Computed values

compound	symmetry	case	lab value	method	remark	result
IrRhSi2	P2_1/m, No. 11	-	-	HSE06	doubtful: the average over energy may be far from the value at the Fermi level itself, and can even change the other way	DOS within ~0.2 eV of E_F 0.155 states/eV per atom
CsAg3F6	Cmmm, No. 65	-	-	PBEsol	-	heat of formation -1.43 eV atom⁻¹
C6Cl4S6Os2	C2/m, No. 12	at 2 gigapascals	-	BEEF-vdW	-	average volume per atom 25.0 Å^3/atom
CrRhPd6	P4/mmm, No. 123	-3% (110) biaxial strain, out-of-plane dimension fixed	-	r2SCAN	doubtful	net magnetization 0.00 μB per atom
HgMoIr2	P4/mmm, No. 123	-	-	LDA	-	DOS within ~0.2 eV of E_F 0.561 states/eV per atom; Fermi velocity averaged over the Fermi surface 6.071 10⁵ m/s
ZrTiSe4	P2/m, No. 10	(001) biaxial strain, ε = -1%	-	rVV10	-	theoretical band gap E_g 0.00 eV
In2Ga3N5	R3m, No. 160	uniaxially strained by +1% along [11-20], zero transverse strain	-	PBEsol	-	elastic strain energy 1.097 meV per atom; uniaxial stress (+ tensile, − compressive) 2.688 GPa
NaSbO3	Cmcm	-	NaSbO3 (brizziite, R-3): density = 4.95 g/cm³ (calculated from X-ray cell)	r2SCAN	-	unit-cell parameter a 7.632 angstrom; b-axis lattice constant 7.718 angstrom; unit cell dimension c 7.744 angstrom; volumetric mass density 5.614 g/cm^3; mean nearest-neighbor separation 2.053 angstrom; shortest Sb–X distance (X in the first shell) 1.975 angstrom
Sc5GeTe4	I4/m	-	-	PET-MAD-S 1.6 (machine-learned potential)	-	heat of formation -1.30 eV atom⁻¹
AuBi2S3F	P2_1/m, No. 11	-	-	PBEsol	-	heat of formation -0.58 eV atom⁻¹
Mn3FeB3C	Pm, No. 6	+2.4% (001) biaxial strain, out-of-plane dimension fixed	-	PBEsol	-	DOS within ~0.2 eV of E_F 0.511 states/eV per atom; spin polarization ratio near the Fermi energy -44.28 %; max. atomic spin moment m_s 1.707 Bohr magnetons; elastic strain energy 19.76 meV per atom; mean in-plane stress (negative in compression) 15.96 GPa
Sr3RuFe2O9	P-3m1	+1% biaxial strain in the (11-20) plane	-	HSE06	-	theoretical band gap E_g 0.00 eV
Ge2Bi2Se5	-	two-dimensional structure, both in-plane lattice constants changed by +1%	-	HSE06	-	mean nearest-neighbor separation 2.839 angstrom; shortest Ge–X distance (X in the first shell) 2.839 angstrom; longest Ge–neighbour distance in the first coordination sphere 2.856 angstrom
HfTi2Cr2N5	R-3m	-	-	LDA	not the ground state; doubtful: it includes the strain energy of another functional's geometry	heat of formation -1.52 eV atom⁻¹
HfZrNbSb	I4/mmm, No. 139	at the lattice parameters of ZrTiNbSb	-	HSE06	-	theoretical band gap E_g 0.00 eV
Zn2LaBiO6	R-3, No. 148	+3.6% shear, axes [11-20] and [1-100]	-	r2SCAN	doubtful	harmonic average of the effective mass of holes over crystal directions 1.558 m0
BaMg2P2O8	P-3, No. 147	-	-	PBEsol	-	average volume per atom 15.2 Å^3/atom
NbAu7	Fm-3m, No. 225	-	-	HISS	-	theoretical band gap E_g 0.00 eV
Cs4ZnCdSb2H2	Pm	-	-	r2SCAN	doubtful	m_e* 0.41 m0
NbSn2S3Te2Se	Cm, No. 8	-	-	r2SCAN+rVV10+SOC	-	theoretical band gap E_g 0.00 eV
Cd4S2SeTe	P3m1	-3% uniaxial strain along [0001], other dimensions held	-	MACE-MPA-0 (machine-learned potential)	-	lowest optical-branch frequency at the BZ center (negative for an imaginary mode) 24.66 1/cm
Cu4Zn2SnGeSe8	C2, No. 5	-	-	TPSSh	-	theoretical lowest direct bandgap 0.712 eV
CsCl-type MgO	-	-	MgO (rock-salt, Fm-3m): band gap = 7.8 eV (approximate)	SCAN+rVV10	-	theoretical lowest direct bandgap 4.584 eV
Sr4Pd2Au	R-3m, No. 166	-	-	PET-OMAD-S (machine-learned potential)	without LO-TO splitting	highest optical phonon frequency at Γ 135 1/cm